Computed values

SrSiN2 (No. 14) | SCAN (remark: doubtful: it includes the strain energy of another functional's geometry) | ΔH_f: -1.44 eV/atom
GeBiSbTe4 (No. 11) | rev-vdW-DF2 | orientationally averaged effective hole mass (harmonic average): 0.072 mₑ
Ru2P (No. 62), (010) facet, 5.8 Å slab | DFT-PBEsol | average nearest-neighbour interatomic distance: 2.313 Å | distance between the top and bottom atomic planes of the slab: 4.011 Å | shortest interatomic distance: 2.279 Å
CGeSi4 (No. 44), (100) facet, 3.6 Å slab | DFT-PBEsol | IP: 4.38 eV
Ta2O5 (No. 55) | DFT-PBEsol | computed widest gap in the density of states around E_F: 2.950 eV | computed HOMO-LUMO gap: 2.950 eV [observed: Ta2O5 (phase not stated): band gap 4.2 eV (300 K)]
VO2(R), N_{i}^×, supercell of 24 atoms | DFT-PBEsol | max. displacement of host atoms: 0.734 Å
TaMoS3Se (P3m1), I substituting for S (site 1 of 3), 1 in 12 | PBE+D3(BJ) | DOS near E_F (about ±0.4 eV): 0.261 states/eV per atom
Si3Ge3N8 (No. 6), Al_{Ge} (site 3 of 3), 8.33% Al substitution | DFT-PBEsol (remark: doubtful: the moment doesn't fit the electron count, so bands are partly filled on this k-mesh) | net spin magnetic moment per cell: 0.667 μ_B | maximum local spin moment: 0.064 μ_B
Bi2O2Se (No. 139) | HSE06@PBE | computed widest gap in the density of states around E_F: 1.064 eV | computed HOMO-LUMO gap: 1.064 eV
Y3InP2N2 (P4/mmm) | DFT-r2SCAN | volume per atom: 18.7 Å3/atom
VNbS4 (No. 187), W_{Nb}, 1/4 substitution | rVV10 | substitution energy: 0.69 eV
Ag2BrI (R3m), (11-20) surface, 6.7 Å film | DFT-PBEsol | average nearest-neighbour interatomic distance: 2.655 Å | distance between the top and bottom atomic planes of the slab: 5.205 Å | shortest interatomic distance: 2.609 Å
Sn3SiGeC3 (No. 156), ultrathin sheet, 2L | vdW-DF2 | Fermi-level density of states: 0.188 states/eV per atom
CuAu-ordered InGaSb2 | DFT-PBEsol | highest Γ-point phonon frequency of the simulation cell: 203.7 cm-1 | ΔE_mix vs. F-43m InSb and F-43m GaSb: 13.60 meV per atom
CoNiGeSi3 (R3m), (11-20) surface, 5.8 Å film | DFT-PBE | DOS near E_F (about ±0.2 eV): 0.642 states/eV per atom
PtNi4Al5 (P4/mmm) | DFT-PBEsol | length of lattice vector a: 2.888 Å | c lattice constant: 14.68 Å | density ρ: 7.658 g/cm^3 | average nearest-neighbour interatomic distance: 2.498 Å | shortest interatomic distance: 2.481 Å